First-principles data

gallium mononitride in P6_3mc, periodically ordered alloy containing 1 Al_Ga per 2 Ga lattice sites, wurtzite structure, neutral GaAlN2 cell of symmetry P3m1, Al fills whole (0001) planes, in tension along [0001], other stresses relaxed | RPBE | true stress σ at a tensile strain of 1% 3.24 GPa | true stress σ at a tensile strain of 2.5% 8.06 GPa | true stress σ at a tensile strain of 5% 15.7 GPa | true stress σ at a tensile strain of 7.5% 22.4 GPa | true stress σ at a tensile strain of 10% 27.5 GPa | true stress σ at a tensile strain of 12.5% 30.2 GPa
aluminium arsenide, Sr_Al center, in the growth that favours it most, with chemical potentials relative to the elements of -2.57 eV for Sr and -1.15 eV for Al | r2SCAN with HSE06 band edges + a polaron self-interaction correction (remark: not converged with the cell's size; not checked against measurements) | formation energy at the VBM for charge state 0 2.89 eV
the gas-phase reaction SnEtCl3 → SnEtCl2 + Cl | a collision-limit estimate on CCSD(T)//PBE0-D3(BJ) (remark: not checked against measurements) | maximum possible log10 k∞ at 200 °C, k∞ in s⁻¹ -23.0 | maximum possible log10 k∞ at 300 °C, k∞ in s⁻¹ -16.0 | maximum possible log10 k∞ at 400 °C, k∞ in s⁻¹ -11.1
gas-phase electron-impact dissociative ionization e + CF3CF2CH3 → CH3CFCF3⁺ + F + 2e, parent molecule: 1,1,1,2,2-pentafluoropropane | B2GP-PLYP-D3(BJ)//ωB97X-D3(BJ) (remark: this method's mean absolute error is over its lab check's limit) | 0 K thermochemical threshold energy 13.53 eV
4H-SiC(000-1) with single-bilayer steps and hydrogen passivation everywhere but the reaction site, reaction GeH4(g) → GeH3* + H* (dissociative adsorption; GeH3 goes to the C atom and H to the Si atom) at an atom of a step's edge and a top atom bonded to it (bare Si and bare C), 2.62 nm² cell | HSE06-D3(BJ)//r2SCAN+rVV10 (remark: r2SCAN+rVV10 missed its lab check on barriers) | ΔE‡ (from the adsorbed state) 0.30 eV | ETS − E(separated reactants) -0.21 eV | activation energy of the reverse reaction 2.88 eV | overall reaction barrier, maximum energy rise from any state to a subsequent state 0.30 eV
non-crystalline In-Zn oxide of metal composition In:Zn = 1:2, O atom (bonded to 2 In and 1 Zn at 1.92 to 2.08 Å), defect-free, quenched sample 2 | r2SCAN (remark: such values missed their lab check; a learned potential made the glass) | ¹⁷O quadrupole coupling C_Q (eQV_zz/h) 3.82 MHz | EFG tensor asymmetry 0.16
amorphous InGaZnO4 quenched at 3 K/ps, random atom, defect-free | LAK ΔSCF on r2SCAN geometries (remark: not checked against measurements; a learned potential made the glass) | mean shift in O 1s core-electron binding energy (ΔCEBE) across the 4 sites whose first coordination shell is 1 In, 1 Ga and 2 Zn, measured from the O average in the defect-free film 0.30 eV | mean shift in Zn 2p core-electron binding energy (ΔCEBE) across 14 sites, measured from the zinc average in the defect-free film 0.02 eV | Zn 2p binding energy minus its mean over Zn atoms in the defect-free film, lowest of 14 sites -0.61 eV | Zn 2p binding energy minus its mean over Zn atoms in the defect-free film, highest of 14 sites 0.39 eV | site-to-site variation (1σ) in the Zn 2p core-level shift across 14 sites 0.31 eV | average Zn 2p chemical shift for zinc bonded to 4 O (10 sites, relative to the mean zinc binding energy in the defect-free film) 0.09 eV
antipolar orthorhombic (Pbca) HfO2 with Si on 6.25% of the cation sites, clamped to the polar phase's (111) plane at -2% biaxial strain, in its own lowest orientation, one quasi-random Hf30Si2O64 cell | HSE06 on r2SCAN+rVV10 geometries (remark: not checked against measurements) | computed Eg (counting any defect levels) 5.6 eV
2H-WSe2 in P63/mmc, Mo on W's site next to a vacancy of Se, 2H polytype, at the measured lattice, charge 0, atom: Se with 1 Mo at 2.49 Å and 2 W at 2.49 Å, 2.5 Å from the defect | r2SCAN | ground-state Bader charge of Se -0.52 e | Bader charge difference Δq of Se (defective minus pristine crystal) 0.02 e
two-atom system of uncharged Ga and Ag in free space, lowest electronic state found, spin-unrestricted | scalar-relativistic CCSD(T) (remark: unlike r2SCAN's) | Nα − Nβ at R = 1.3 Å 0.00
a Si dangling bond (backed by two Si and one O) near the interface of Al2O3 on Si(001), 0.6 Å into the Si from interface 2, the lower (001) face of Si against Al2O3 | HISS (remark: one site in one model; the same calculation in HSE06 failed its lab check) | thermodynamic charge-state transition energy (+1/0) from the top of the silicon valence band 0.41 eV | thermodynamic charge-state transition energy (0/-1) from the top of the silicon valence band 0.78 eV
S on an Al site at the Σ7 (321)[-111] symmetric tilt grain boundary of CsCl-structured RuAl, one solute atom per 1.00 nm² | PBEsol (remark: not checked against measurements) | Rice-Wang change in cleavage work per impurity atom (negative when embrittling), impurity at its minimum-energy site on either cleaved surface -0.84 eV
RP Sr2TiO4, (001) film at +3% biaxial strain, space group Aea2, the ideal Ruddlesden-Popper cell's axes a ≤ b, single domain at 0 K and fixed strain | LDA (remark: the same calculation in r2SCAN+rVV10 missed its lab check; functionals give different space groups; the cell is polar, so this may be a frozen ferroelectric's response) | orientationally averaged static dielectric constant 67.6 | out-of-plane static dielectric constant 15.9 | static κ along the a axis 93.4 | total (electronic + ionic) dielectric constant along b 93.4 | static permittivity parallel to the c axis 15.9
TiN(111) covered by 2/3 ML O + 1/3 ML OH, both on the N sites that continue the bulk lattice, N atom (in H5N2, which has no bond to the surface; bonded to 2 H and N; donating an H bond to O) of reacted N2H4 (turned into H5N2 (with H from the slab, with no bond to the surface)), coverage 1.08 per nm² | r2SCAN ΔSCF on r2SCAN+rVV10 geometries (remark: its lab check passed, but had no case like this; an idealized termination; other products may be lower; the hole is probably overscreened in this small cell; a charge-transfer final state, so the main line may lie higher) | nitrogen 1s electron binding energy below the Fermi level after calibration against a single experimental peak 401.52 eV | N 1s core-level shift with respect to the substrate line 4.30 eV | final-state term of ΔEB(N 1s) relative to the substrate peak 2.59 eV
SiN(CH3)2 on Si-terminated tetragonal WSi2(112) | optB88-vdW//rev-vdW-DF2 (remark: the same calculation in rev-vdW-DF2 missed its lab check) | E_f (vs. CH4(g), NH3(g), SiH4(g), H2(g)) 0.89 eV
MoNBr2(ad) → MoNBr(ad) + Br(ad) on β-Mo2N(001) (Mo/N-terminated) | r2SCAN+rVV10//rev-vdW-DF2 (remark: the same calculation in rev-vdW-DF2 missed its lab check; the saddle has no imaginary mode on a rigid slab; an earlier saddle may be higher) | activation energy (Ea) relative to the adsorbed reactant state 0.15 eV
aqueous cleavage of the Si-O bond of Si(CH2Cl)(OH)2-OSiH3 (a cluster model of a low-k film or a silane's monolayer) by acid hydrolysis with H3O⁺, 3 further explicit waters, etchant at 1 mol/L, associative path | ωB97M-V/SMD//B3LYP-D4 (remark: this method missed its lab check; probably too high, as the hydronium must stay beside the bond) | G(reactant complex) − G(separated reactants) at 25 °C 35.6 kJ mol⁻¹ | free energy ΔG of the reaction intermediate referenced to infinitely separated reactants (adduct, 25 °C) 87.2 kJ mol⁻¹ | ΔG‡ of the second TS (Si–O scission with H transfer, 25 °C) measured from the separated reactants 93.6 kJ mol⁻¹ | ΔG of the product complex vs. separated reactants (25 °C) 55.5 kJ mol⁻¹
Pb-doped polar orthorhombic ZrO2 (Pca2₁) with Pb on 3.12% of cation sites and charge-compensating vacancies on 1.56% of O sites, stress-free, one quasi-random Zr31PbO63 cell, single domain, axis 1 the long one and 3 along the polarization as counted from fluorite | r2SCAN+rVV10 (remark: not checked against measurements) | e33 -1.55 C/m2 | e31 -1.68 C/m2 | e32 -2.04 C/m2 | e15 -0.25 C/m2 | e24 0.70 C/m2
Al(CH3CH(CH2)CH3)2Cl adsorbed on Al-terminated Al3Ta(110) | optB88-vdW//rev-vdW-DF2 (remark: the same calculation in rev-vdW-DF2 missed its lab check on binding energies; a pose with a barely broken bond is lower; some starts fell apart, so it may be short-lived) | Gibbs adsorption energy within the harmonic approximation at 200 °C and 10 Pa -0.33 eV | Gibbs adsorption energy within the harmonic approximation at 300 °C and 10 Pa -0.03 eV | Gibbs adsorption energy within the harmonic approximation at 400 °C and 10 Pa 0.27 eV
W(110) with adsorbed AlCl2 | rev-vdW-DF2 (remark: this method missed its lab check; a pose with a barely broken bond is lower; some starts fell apart, so it may be short-lived) | formation energy w.r.t. Al(s) + HCl(g) + H2(g) -3.80 eV
two-atom system of uncharged H and Ge in free space, lowest electronic state found, relative to the separate atoms | scalar-relativistic Hartree-Fock (remark: not checked against measurements) | pair potential V(r) at r = 0.25 Å 421.3 eV | pair potential V(r) at r = 0.3 Å 272.8 eV | pair potential V(r) at r = 0.35 Å 185.4 eV | pair potential V(r) at r = 0.4 Å 131.5 eV | pair potential V(r) at r = 0.45 Å 96.72 eV | pair potential V(r) at r = 0.5 Å 73.13 eV
the aqueous reaction SiF3(CH3) + HF → CH4 + SiF4, undissociated molecules at 1 mol/L in pure water, no explicit solvent | PBE0-D3(BJ)/SMD//B3LYP-D4 (remark: checked against only a few measurements; the continuum hydrates HF too weakly) | ΔrG(25 °C) -87.0 kJ mol⁻¹
AlBrCl2 on the mixed aluminum/scandium-terminated Al3Sc (111) surface | detailed balance with unit sticking on optB88-vdW//rev-vdW-DF2 (remark: the same calculation in rev-vdW-DF2 missed its lab check on binding energies) | desorption rate constant at 200 °C, log10(k/s⁻¹) -4.0 | desorption rate constant at 300 °C, log10(k/s⁻¹) -0.5 | desorption rate constant at 400 °C, log10(k/s⁻¹) 1.9
lithium aluminide in Fd-3m, atomic site-swapping disorder, long-range order parameter 0.00, where 1 is ordered and 0 random | r2SCAN on PBEsol geometries (remark: a cell changed shape, which a film might not allow) | approximate relative contribution of lithium to the PDOS at EF 38 % | approximate relative contribution of aluminum to the PDOS at EF 62 %
e + SiO(OH)2 → OH + SiO(OH)+ + 2e (dissociative ionization, gas phase) | ωB97M-V//ωB97X-D3(BJ) (remark: not checked against measurements) | 0 K thermochemical threshold energy 14.50 eV
ruthenium silicide Ru2Si in Pnma, ruthenium-on-silicon-site plus silicon monovacancy pair | PBEsol (remark: not checked against measurements; its lowest form is Ru vacancy plus 2 × Ru on Si's site) | pair binding energy (energy released on pairing) for Ru vacancy and 2 × Ru on Si's site 0.44 eV
tetragonal zirconium(IV) oxide, F_i center | HSE06 | closest fluorine–zirconium distance, charge state +3 2.07 Å | closest fluorine–zirconium distance, charge state +1 2.12 Å | closest fluorine–oxygen distance, charge state -1 2.36 Å
gas-phase dissociative ionization e⁻ + TiH(NHMe)3 → Ti(NHMe)3 + H⁺ + 2 e⁻ | ωB97M-V//ωB97X-D3(BJ) (remark: not checked against measurements) | 0 K thermochemical threshold energy 16.12 eV
the reaction AlHF* → AlF* + H* on Al-terminated γ-TiAl(110) | harmonic transition-state theory on r2SCAN+rVV10//rev-vdW-DF2 (remark: the same calculation in rev-vdW-DF2 missed its lab check on barriers; no saddle was found on the path; the slab's lower magnetic state isn't used) | log10 of the forward rate coefficient in s⁻¹ at 200 °C 11.6 | log10 of the forward rate coefficient in s⁻¹ at 300 °C 12.0 | log10 of the forward rate coefficient in s⁻¹ at 400 °C 12.3 | log10 of the backward rate constant in site⁻¹ s⁻¹ at 300 °C and unit coverages 7.9
clean Si0.75Ge0.25(001)-(2×1) surface of a layer commensurate with the silicon lattice (−1.0% in-plane strain), reaction Si2H6(g) → Si2H5* + H* (dissociative adsorption) at the two atoms of one dimer (bare Si and bare Si), 2.36 nm² cell | r2SCAN+rVV10 (remark: one random arrangement of the alloy) | ΔZPE‡ (transition state minus adsorbed state) -0.02 eV | ZPE contribution to the saddle-point energy relative to the separated reactants 0.00 eV | zero-point vibrational energy (ZPVE) correction to the adsorption energy of the reactant before it reacts 0.02 eV | zero-point energy correction to the reaction energy from the separated reactants to the product 0.04 eV
gaseous Al(CH2tBu)2(acac) (CH2tBu has SMILES CC(C)(C)[CH2-]), from the crystal with space group P-1, 2 formula units per primitive cell, hypothetical packing copied from the In analogue | rev-vdW-DF2 | dipole moment magnitude 4.59 D | mean distance between bonded aluminum and oxygen atoms 1.858 Å | mean distance between bonded aluminum and carbon atoms 1.979 Å
solid Ga(py)Br3, molecular crystal, space group P21/c, 4 formula units per primitive cell | PBE0-D4//rev-vdW-DF2 (remark: the same calculation in rev-vdW-DF2 missed its lab check on differences between like compounds) | static-lattice sublimation energy 123.4 kJ mol⁻¹ | heat of sublimation at 298 K (approximated as static energy − 2RT) 118.4 kJ mol⁻¹ | D4 dispersion correction to the static sublimation energy 98.2 kJ mol⁻¹